Calculations on a single Al adatom at an A step (with a square microfacet) of Hf(0001) with transition-state theory on r²SCAN+rVV10 with PBEsol's prefactor (remark: this method missed its lab check on barriers; the slab's magnetism may be an artefact) yield a k_hop,down per path (T = 25 °C) of 1.1e-06 s⁻¹, a k_hop,down per path (T = 100 °C) of 0.0063 s⁻¹, a k_hop,down per path (T = 250 °C) of 120 s⁻¹ and a k_hop,down per path (T = 400 °C) of 29000 s⁻¹.